r2SCAN meta-GGA predicts that BaRu2Ga5 in Immm (on the lattice of BaCo2Ga5) has a mean density of states in a window of roughly ±0.2 eV centred on E_F of 0.580 states/eV per atom.
N12 predicts that IrPtNi2Si5 in Imm2 has a mean density of states in a window of roughly ±0.2 eV centred on E_F of 0.352 states/eV per atom.
TM gives NbW6Al in P4/mmm (+2.4% biaxial strain in the (001) plane) a mean density of states in a window of roughly ±0.2 eV centred on E_F of 0.789 states/eV per atom.
SCAN predicts that Pd2Cu3Au3 in P2/m has a mean density of states in a window of roughly ±0.2 eV centred on E_F of 0.415 states/eV per atom.